Calculated properties

1. thermal ALD of NiSi2 on Si-terminated NiSi2(111) from Ni(CH2CHCH2)Cp, then SiCl4, then H2, doses: 10 Pa for 2 s then 100 Pa for 10 s then 100 Pa for 10 s, with 5 s purges: a mean-field microkinetic model on r2SCAN+rVV10//rev-vdW-DF2 (worse than guessing on published processes) (remark: this model missed its lab check; growth from the precursor alone may be false; the model has no sink for the precursor's carbon, so any that stays limits growth; saturation is unsure, as dense layers rebuild the surface; self-limited growth, off the film's composition, with solid C favoured; not yet steady) net Ni atom uptake per ALD cycle at 300 °C 0.27 atoms/nm², net Si atom uptake per ALD cycle at 300 °C 0.00 atoms/nm², net Ni atom uptake per ALD cycle at 400 °C 0.52 atoms/nm², net Si atom uptake per ALD cycle at 400 °C 0.056 atoms/nm²